{"formula": "AgZn6In", "sg": "Pmm2", "xc": "r2SCAN meta-GGA", "Ag 4d contribution to N(EF) in states per eV per Ag atom": 0.045, "Zn 3d contribution to N(EF) in states per eV per Zn atom": 0.006, "In 5s contribution to N(EF) in states per eV per In atom": 0.089, "In 5p contribution to N(EF) in states per eV per In atom": 0.30}